Relaxed structures from a DFT study of the gas-phase ligand exchange Nb(C2H5)F4 + Zn(C2H5)2 → Nb(C2H5)2F3 + Zn(C2H5)F

They can include metastable forms and fragments. Learned potentials proposed many of the starting structures.

The products' complex (6 C, 4 F, 15 H, 1 Nb and 1 Zn atoms, singlet), relaxed in ωB97X-D3(BJ):
27
pbc="F F F"
Nb 0.042 1.005 0.538
C 0.958 0.832 2.445
H 0.522 1.482 3.211
H 1.054 -0.197 2.811
C 2.237 1.399 1.832
H 2.557 2.332 2.315
H 3.057 0.67 1.803
H 2.136 1.702 0.75
F 1.171 -0.592 0.188
F -1.084 -0.067 -0.696
F 0.859 1.365 -1.406
F -0.114 2.851 0.61
Zn 0.621 -0.516 -1.948
C 0.853 -1.899 -3.302
H 1.918 -1.929 -3.587
H 0.306 -1.587 -4.208
C 0.381 -3.287 -2.844
H 0.933 -3.634 -1.954
H -0.689 -3.289 -2.579
H 0.523 -4.047 -3.631
C -1.762 0.782 1.72
H -1.667 1.295 2.688
H -1.853 -0.3 1.932
C -2.994 1.302 0.969
H -3.895 1.235 1.602
H -2.877 2.363 0.691
H -3.192 0.731 0.05

The reactants' complex (6 C, 4 F, 15 H, 1 Nb and 1 Zn atoms, singlet), relaxed in ωB97X-D3(BJ):
27
pbc="F F F"
Nb -1.067 -0.618 0.96
C -2.913 -0.904 -0.014
H -2.846 -1.924 -0.436
H -3.702 -0.909 0.757
C -3.169 0.142 -1.105
H -2.358 0.153 -1.849
H -4.11 -0.073 -1.636
H -3.249 1.155 -0.68
F -0.167 -0.942 -0.687
F -0.726 1.22 0.69
F -0.629 -2.321 1.548
F -1.809 -0.195 2.62
Zn 1.672 0.599 0.155
C 1.647 -0.32 1.926
H 0.76 -0.419 2.584
H 2.224 0.44 2.489
C 2.427 -1.645 1.911
H 1.889 -2.43 1.357
H 3.409 -1.523 1.425
H 2.615 -2.032 2.927
C 2.103 1.586 -1.471
H 2.899 1.052 -2.019
H 2.539 2.561 -1.191
C 0.885 1.796 -2.385
H 0.457 0.836 -2.715
H 1.141 2.37 -3.293
H 0.079 2.346 -1.87
